Computed values

rhombohedral Mg$_{3}$CoO$_{4}$ (magnesium cobalt oxide) (space group R$\bar{3}$m), temperature: 300
functional: Boltzmann equation in PET-OMat, on a structure that the potential relaxed and DFT didn't
mean phonon thermal conductivity κ$_{ph}$ at 300 K from the Peierls-Boltzmann equation with a learned interatomic potential: 16.23 W/(m K)
lattice thermal conductivity along the most conductive direction at 300 K from the Boltzmann transport equation with a machine-learned potential: 19.24 W/(m K)
lowest principal lattice thermal conductivity (LTC) at 300 K from a phonon BTE calculation with a machine learning potential (MLP): 10.20 W/(m K)
ratio of largest to smallest principal lattice thermal conductivity at 300 K from the phonon Boltzmann equation with a machine-learnt potential: 1.89
mean lattice contribution to the thermal conductivity at 300 K with all elements monoisotopic (Boltzmann equation, machine-learnt potential): 17.04 W/(m K)
MLIP-predicted mean relative line width of the phonon modes at 300 K from the Peierls-Boltzmann equation: 1.20 %